DFT results

Crystal & Space group & Case & Method & Remark & CBM effective mass [m₀] \\
\hline
CaAl2ZrO6 & #123 & lattice parameters set to SrAl2ZrO6 values & AM05 & - & 0.61 \\
magnesium orthogermanate (Mg2GeO4) & #227 & under 10 GPa & DFT (r2SCAN) & - & 0.37 \\
ordered Hf0.8Zr0.2Se2 & - & two-dimensional (2D) nanosheet, biaxial in-plane strain ε = +3% & optPBE-vdW & doubtful & 0.45 \\
BaClI & #12 & - & optB88-vdW & doubtful & 1.12 \\